DFT results

PET-OMAD-S (machine-learned potential) run on Mg4Pt4Rh4Sc3Ti in P-42m, tetragonal (remark: doubtful: the cell and its end members may not have kept one structure) finished: mixing energy relative to MgScRhPt and MgTiRhPt in the P-42m structure = -5.782 meV per atom